Calculated properties

HISS predicts that Cd<sub>5</sub>SnS<sub>4</sub>Te<sub>2</sub> (P3m1, No. 156) (at the lattice parameters of Cd<sub>5</sub>ZnS<sub>4</sub>Te<sub>2</sub>) has a calculated smallest direct gap of 1.303 eV.